Simulation summary

At the DFT-PBE level, infinite-layer CaFeO2 (space group P4/mmm, no. 123) shows a near-Fermi-level density of states (DOS, window half-width ≈ 0.2 eV) of 0.457 states/eV per atom, a mean Fermi velocity ⟨v_F⟩ of 3.766 10⁵ m/s, a DOS spin polarization near E_F of -56.55 % and a maximum spin magnetic moment on a single atom of 2.502 Bohr magnetons. According to DFT-PBE, orthorhombic NaBF4 (+1% (001) biaxial strain) has a static dielectric constant κ of 5.0. According to SevenNet-0 (machine-learned potential), Y3Sc2BN6 (space group Cm, no. 8) (remark: without LO-TO splitting) has a highest-frequency Γ mode without LO–TO splitting of 1175 cm^-1. At the DFT-PBE level, W3Mn3C (tungsten manganese carbide) (space group Fd-3m, no. 227) shows an atomic volume of 12.3 Å3/atom.